Simulation summary

GaMnCuS₃ (Cm) was studied in r2SCAN meta-GGA, where its electron DOS mass mde equals 0.38 m0, its effective density of states in the conduction band at 300 K equals 6e+18 per cm³, its ΔE to next CB (same spin) equals 0.37 eV, its hole effective mass equals 1.2 m0, its density of states effective mass of holes equals 3.7 m0 and its valence-band effective DOS at 300 K equals 1.8e+20 per cm³. Within r2SCAN+rVV10, TlSbC₂O₆ (C2/c) is found to have an electron DOS mass mde of 1.0 m0, an effective density of states in the conduction band at 300 K of 2.7e+19 per cm³, a gap to the next-higher conduction band of 0.69 eV, a hole effective mass of 1.6 m0, a density of states effective mass of holes of 3.3 m0 and a valence-band effective DOS at 300 K of 1.5e+20 per cm³. Within r2SCAN meta-GGA, WTiZnO₆ (P3̄1c) is found to have an electron DOS mass mde of 3.6 m0, an effective density of states in the conduction band at 300 K of 1.7e+20 per cm³, a gap to the next-higher conduction band of 0.00 eV, a hole effective mass of 1.6 m0, a density of states effective mass of holes of 8.6 m0 and a valence-band effective DOS at 300 K of 6.3e+20 per cm³. SrWN3 (P1) was studied in r2SCAN meta-GGA, where its electron DOS mass mde equals 4.5 m0, its effective density of states in the conduction band at 300 K equals 2.4e+20 per cm³, its gap to the next-higher conduction band equals 1.27 eV, its hole effective mass equals 1.8 m0, its density of states effective mass of holes equals 5.1 m0 and its valence-band effective DOS at 300 K equals 2.9e+20 per cm³. NdRbP₄O₁₂ (C2/c) was studied in r2SCAN meta-GGA, where its electron DOS mass mde equals 0.52 m0, its effective density of states in the conduction band at 300 K equals 9.5e+18 per cm³, its gap to the next-higher conduction band equals 0.36 eV, its hole effective mass equals 11 m0, its density of states effective mass of holes equals 12 m0 and its valence-band effective DOS at 300 K equals 1e+21 per cm³. Within r2SCAN meta-GGA, LaN (Pmmn) is found to have an electron DOS mass mde of 0.67 m0, an effective density of states in the conduction band at 300 K of 1.4e+19 per cm³, a gap to the next-higher conduction band of 0.09 eV, a hole effective mass of 0.74 m0, a density of states effective mass of holes of 2.0 m0 and a valence-band effective DOS at 300 K of 6.9e+19 per cm³. Within r2SCAN meta-GGA, CuSrF₅ (C2/c) is found to have an electron DOS mass mde of 9.1 m0, an effective density of states in the conduction band at 300 K of 6.9e+20 per cm³, a ΔE to next CB (same spin) of 0.77 eV, a hole effective mass of 9.6 m0, a density of states effective mass of holes of 13 m0 and a valence-band effective DOS at 300 K of 1.2e+21 per cm³. CsReH₅P₃O₁₂ (P1̄) was studied in r2SCAN meta-GGA, where its electron DOS mass mde equals 25 m0, its effective density of states in the conduction band at 300 K equals 3.1e+21 per cm³, its ΔE to next CB (same spin) equals 0.22 eV, its density of states effective mass of holes equals 24 m0, its valence-band effective DOS at 300 K equals 3e+21 per cm³ and its valence-band separation Ev1 − Ev2 within the VBM spin channel equals 1.87 eV. Within r2SCAN+rVV10, InLiNa₂Br₄ (Cmcm) is found to have an electron DOS mass mde of 2.3 m0, an effective density of states in the conduction band at 300 K of 8.7e+19 per cm³, a gap to the next-higher conduction band of 0.00 eV, a hole effective mass of 3.2 m0, a density of states effective mass of holes of 7.1 m0 and a valence-band effective DOS at 300 K of 4.7e+20 per cm³. VGaCs₂Br₆ (Fm3̄m) was studied in r2SCAN+U+rVV10, where its electron DOS mass mde equals 9.1 m0, its effective density of states in the conduction band at 300 K equals 6.9e+20 per cm³, its ΔE to next CB (same spin) equals 0.99 eV, its hole effective mass equals 0.53 m0, its density of states effective mass of holes equals 0.93 m0 and its valence-band effective DOS at 300 K equals 2.3e+19 per cm³. Within r2SCAN meta-GGA, orthorhombic CeBaO₃ (Pnma) is found to have an electron DOS mass mde of 49 m0, an effective density of states in the conduction band at 300 K of 8.7e+21 per cm³, a gap to the next-higher conduction band of 0.00 eV, a hole effective mass of 2.0 m0, a density of states effective mass of holes of 2.4 m0 and a valence-band effective DOS at 300 K of 9.4e+19 per cm³. PuSrRbBr₆ (P3̄1c) was studied in r2SCAN+rVV10, where its electron DOS mass mde equals 15 m0, its effective density of states in the conduction band at 300 K equals 1.5e+21 per cm³, its ΔE to next CB (same spin) equals 0.00 eV, its opposite-spin CB edge relative to the overall CB minimum equals 1.68 eV, its density of states effective mass of holes equals 22 m0 and its valence-band effective DOS at 300 K equals 2.6e+21 per cm³. Within r2SCAN meta-GGA, AgAl₂O₇B₂ (C2) is found to have an electron DOS mass mde of 9.0 m0, an effective density of states in the conduction band at 300 K of 6.8e+20 per cm³, a ΔE to next CB (same spin) of 4.57 eV, an opposite-spin CB edge relative to the overall CB minimum of 4.08 eV, a hole effective mass of 4.4 m0 and a density of states effective mass of holes of 4.5 m0. ZrMgNa₂Se₄ (P2/m) was studied in r2SCAN meta-GGA, where its electron DOS mass mde equals 1.1 m0, its effective density of states in the conduction band at 300 K equals 2.9e+19 per cm³, its gap to the next-higher conduction band equals 1.15 eV, its hole effective mass equals 0.85 m0, its density of states effective mass of holes equals 2.1 m0 and its valence-band effective DOS at 300 K equals 7.6e+19 per cm³. Within r2SCAN meta-GGA, KBO2 (R-3c) is found to have an electron DOS mass mde of 0.59 m0, an effective density of states in the conduction band at 300 K of 1.1e+19 per cm³, a gap to the next-higher conduction band of 2.16 eV, a hole effective mass of 3.7 m0, a density of states effective mass of holes of 3.9 m0 and a valence-band effective DOS at 300 K of 1.9e+20 per cm³. Within r2SCAN+U+rVV10, NpCo₂Br₈ (C2/m) is found to have an electron DOS mass mde of 9.6 m0, an effective density of states in the conduction band at 300 K of 7.4e+20 per cm³, a ΔE to next CB (same spin) of 0.00 eV, an opposite-spin CB edge relative to the overall CB minimum of 0.62 eV, a hole effective mass of 2.4 m0 and a density of states effective mass of holes of 3.7 m0. C₁₁H₈ClN₅O₇ (P1̄) was studied in r2SCAN+rVV10, where its electron DOS mass mde equals 5.8 m0, its effective density of states in the conduction band at 300 K equals 3.5e+20 per cm³, its gap to the next-higher conduction band equals 0.08 eV, its hole effective mass equals 4.3 m0, its density of states effective mass of holes equals 4.9 m0 and its valence-band effective DOS at 300 K equals 2.7e+20 per cm³. Within r2SCAN+rVV10, Hg₃BrF (Imm2) is found to have an electron DOS mass mde of 0.39 m0, an effective density of states in the conduction band at 300 K of 6.2e+18 per cm³, a gap to the next-higher conduction band of 1.94 eV, a hole effective mass of 0.36 m0, a density of states effective mass of holes of 1.6 m0 and a valence-band effective DOS at 300 K of 5e+19 per cm³. Within r2SCAN meta-GGA, UB₃H₁₂ (Fm3̄c) is found to have an electron DOS mass mde of 2.1 m0, an effective density of states in the conduction band at 300 K of 7.8e+19 per cm³, a ΔE to next CB (same spin) of 0.00 eV, an opposite-spin CB edge relative to the overall CB minimum of 0.49 eV, a hole effective mass of 9.9 m0 and a density of states effective mass of holes of 12 m0. Within r2SCAN meta-GGA, IrNaK₂H₆ (Fm3̄m) is found to have an electron DOS mass mde of 1.0 m0, an effective density of states in the conduction band at 300 K of 2.7e+19 per cm³, a gap to the next-higher conduction band of 3.00 eV, a hole effective mass of 44 m0 and a splitting of the top two valence bands of 0.00 eV. CuK₂Cl₃ (Pnma) was studied in r2SCAN+rVV10, where its electron DOS mass mde equals 0.44 m0, its effective density of states in the conduction band at 300 K equals 7.3e+18 per cm³, its gap to the next-higher conduction band equals 0.68 eV, its hole effective mass equals 5.4 m0, its density of states effective mass of holes equals 15 m0 and its valence-band effective DOS at 300 K equals 1.4e+21 per cm³. CaYO₄ (Cm) was studied in r2SCAN meta-GGA, where its electron DOS mass mde equals 3.5 m0, its effective density of states in the conduction band at 300 K equals 1.6e+20 per cm³, its ΔE to next CB (same spin) equals 4.12 eV, its hole effective mass equals 6.5 m0, its density of states effective mass of holes equals 7.6 m0 and its valence-band effective DOS at 300 K equals 5.2e+20 per cm³. Within r2SCAN meta-GGA, BaY2PtO5 (P4/mbm) is found to have an electron DOS mass mde of 6.5 m0, an effective density of states in the conduction band at 300 K of 4.2e+20 per cm³, a gap to the next-higher conduction band of 0.00 eV, a hole effective mass of 2.7 m0, a density of states effective mass of holes of 5.9 m0 and a valence-band effective DOS at 300 K of 3.6e+20 per cm³. Within r2SCAN meta-GGA, NpPdPbO₆ (P3̄1c) is found to have an electron DOS mass mde of 5.8 m0, an effective density of states in the conduction band at 300 K of 3.5e+20 per cm³, a ΔE to next CB (same spin) of 0.00 eV, a hole effective mass of 7.1 m0, a density of states effective mass of holes of 6.7 m0 and a valence-band effective DOS at 300 K of 4.4e+20 per cm³. Rb2Cu2ThTe4 (C2/m) was studied in r2SCAN+rVV10, where its electron DOS mass mde equals 0.81 m0, its effective density of states in the conduction band at 300 K equals 1.8e+19 per cm³, its gap to the next-higher conduction band equals 0.98 eV, its hole effective mass equals 0.71 m0, its density of states effective mass of holes equals 1.8 m0 and its valence-band effective DOS at 300 K equals 6.2e+19 per cm³. Rb3V2Cl2F5 (I4/mmm) was studied in r2SCAN+U, where its electron DOS mass mde equals 2.2 m0, its effective density of states in the conduction band at 300 K equals 8.2e+19 per cm³, its ΔE to next CB (same spin) equals 0.04 eV, its hole effective mass equals 47 m0, its density of states effective mass of holes equals 42 m0 and its valence-band effective DOS at 300 K equals 6.9e+21 per cm³. Within r2SCAN+rVV10, AlP₃N₃HBr₄Cl₆ (P1̄) is found to have an electron DOS mass mde of 13 m0, an effective density of states in the conduction band at 300 K of 1.2e+21 per cm³, a gap to the next-higher conduction band of 0.00 eV, a density of states effective mass of holes of 16 m0, a valence-band effective DOS at 300 K of 1.6e+21 per cm³ and a splitting of the top two valence bands of 0.04 eV. PdCu₂F₆ (C2/c) was studied in r2SCAN meta-GGA, where its electron DOS mass mde equals 5.9 m0, its effective density of states in the conduction band at 300 K equals 3.6e+20 per cm³, its ΔE to next CB (same spin) equals 0.09 eV, its hole effective mass equals 27 m0, its density of states effective mass of holes equals 21 m0 and its valence-band effective DOS at 300 K equals 2.4e+21 per cm³. Within r2SCAN meta-GGA, ZnCu₂SiTeS₃ (Cm) is found to have an electron DOS mass mde of 0.25 m0, an effective density of states in the conduction band at 300 K of 3.1e+18 per cm³, a gap to the next-higher conduction band of 0.65 eV, a hole effective mass of 0.87 m0, a density of states effective mass of holes of 2.5 m0 and a valence-band effective DOS at 300 K of 9.7e+19 per cm³. CoK₂F₆ (Fm3̄m) was studied in r2SCAN+U, where its electron DOS mass mde equals 17 m0, its effective density of states in the conduction band at 300 K equals 1.8e+21 per cm³, its ΔE to next CB (same spin) equals 1.03 eV, its opposite-spin CB edge relative to the overall CB minimum equals 0.38 eV, its hole effective mass equals 14 m0 and its density of states effective mass of holes equals 12 m0. MoNpBi₂O₈ (Cmmm) was studied in r2SCAN meta-GGA, where its electron DOS mass mde equals 4.5 m0, its effective density of states in the conduction band at 300 K equals 2.4e+20 per cm³, its ΔE to next CB (same spin) equals 0.20 eV, its hole effective mass equals 2.4 m0, its density of states effective mass of holes equals 2.9 m0 and its valence-band effective DOS at 300 K equals 1.2e+20 per cm³. Within r2SCAN+rVV10, ZnLaTlSe₃ (Cmcm) is found to have an electron DOS mass mde of 0.69 m0, an effective density of states in the conduction band at 300 K of 1.4e+19 per cm³, a gap to the next-higher conduction band of 0.16 eV, a hole effective mass of 0.69 m0, a density of states effective mass of holes of 1.1 m0 and a valence-band effective DOS at 300 K of 2.8e+19 per cm³.